ordered Sr0.5Ca0.5O2 in C2, No. 5, under biaxial strain of -1.5% in the (001) plane | DFT (LDA) | energy relative to the unstrained cell: 3.003 meV/atom | mean in-plane stress, positive in tension: -2.485 GPa
Al3PSb2 in P3m1, No. 156, [0001] axis strained uniaxially by +1.6% | DFT-PBEsol | energy relative to the unstrained cell: 2.169 meV/atom | uniaxial stress, positive in tension: 1.693 GPa
Li4SrSb2 in R-3m, No. 166, under +1.5% shear between [1-100] and [0001] | B1WC | energy relative to the unstrained cell: 0.333 meV/atom | shear stress: 0.313 GPa
Sr3CaSe8 in P2, +2.4% uniaxial strain along [001], other dimensions held | DFT-r2SCAN | energy relative to the unstrained cell: 2.848 meV/atom | uniaxial stress, positive in tension: 1.308 GPa